DFT results

Q: What does rev-vdW-DF2 give for an ordered monolayer of the sulfonic acid C18H38O3S (R-SO3H → RSO3* + H*, R = octadecyl, H* on a surface anion) on clean AlN(10-10) surface (4.32 molecules per nm², 2 per cell) (remark: this kind of calculation missed its lab check; such changes were mostly too negative)?
A: The WF shift vs. uncoated substrate (flat-band vacuum-level step) is -0.74 eV.

Task: estimate the rev-vdW-DF2 result for an ordered monolayer of the thiol C18H38S (R-SH → RS* + ½ H2, R = octadecyl) on clean TiC(100) surface (5.36 molecules per nm², 1 per cell) (remark: this kind of calculation missed its lab check; such changes were mostly too negative).
Answer: ΔWF upon coating -2.12 eV

Q: What does BEEF-vdW on rev-vdW-DF2 geometries give for an ordered monolayer of the amine C8H19N (R-NH2 → RNH2*, R = octyl) on clean MgO(100) surface (3.79 molecules per nm², 1 per cell) (remark: this kind of calculation missed its lab check; such changes were mostly too negative)?
A: The WF shift vs. uncoated substrate (flat-band vacuum-level step) is -1.37 eV.

Task: estimate the r2SCAN+rVV10 on rev-vdW-DF2 geometries result for an ordered monolayer of the phosphonic acid C2H7O3P (R-PO(OH)2 → RPO3H* + ½ H2, R = ethyl) on pristine (111) facet of Ag (3.97 molecules per nm², 2 per cell) (remark: this kind of calculation missed its lab check; such changes were mostly too negative).
Answer: ΔWF upon coating -0.59 eV

Task: estimate the optB88-vdW on rev-vdW-DF2 geometries result for an ordered monolayer of the phosphonic acid C6H6F9O3P (R-PO(OH)2 → RPO3H* + H*, R = 1H,1H,2H,2H-perfluorohexyl, H* on a surface anion) on bare (-111) surface of the monoclinic polymorph of ZrO2 (3.38 molecules per nm², 3 per cell) (remark: this kind of calculation missed its lab check; such changes were mostly too negative).
Answer: WF shift vs. uncoated substrate (flat-band vacuum-level step) 0.49 eV

Task: estimate the BEEF-vdW on rev-vdW-DF2 geometries result for an ordered monolayer of the carboxylic acid C3H6O2 (R-COOH → RCOO* + ½ H2, R = ethyl) on pristine (110) facet of W (3.54 molecules per nm², 1 per cell) (remark: this kind of calculation missed its lab check; such changes were mostly too negative; a carboxylate has bent over, and binds through its carbon too).
Answer: ΔWF upon coating -0.98 eV

Task: estimate the BEEF-vdW on rev-vdW-DF2 geometries result for an ordered monolayer of the thiol C6H5F9S (R-SH → RS* + ½ H2, R = 1H,1H,2H,2H-perfluorohexyl) on pristine (111) facet of Al (2.42 molecules per nm², 1 per cell) (remark: this kind of calculation missed its lab check; such changes were mostly too negative; a thicker slab binds a little more weakly).
Answer: ΔWF upon coating -0.50 eV

Task: estimate the BEEF-vdW on rev-vdW-DF2 geometries result for an ordered monolayer of the alkyne C8H6 (R-C≡CH → RCC* + ½ H2, R = phenyl) on clean NiAl(110) surface (3.46 molecules per nm², 2 per cell) (remark: this kind of calculation missed its lab check; such changes were mostly too negative).
Answer: ΔWF upon coating -1.44 eV